Computed values

NaCrSi2O6 [C2/c] by r2SCAN+U (remark: the magnetic order is undecided) → saturation magnetic polarisation J_s 0.33 T, energy gain of the FM state over the most stable alternative spin configuration 0.0 meV per magnetic atom
CrP₂O₇ [P2₁/c] by r2SCAN+U → saturation magnetic polarisation J_s 0.19 T, energy gain of the FM state over the most stable alternative spin configuration 5 meV per magnetic atom
Bi₅Fe₂O₁₂ [C2/m] by r2SCAN+U → saturation magnetic polarisation J_s 0.00 T, energy gain of the FM state over the most stable alternative spin configuration -7 meV per magnetic atom
Sr₂MnZrO₆ [Fm3̄m] by r2SCAN+U → saturation magnetic polarisation J_s 0.00 T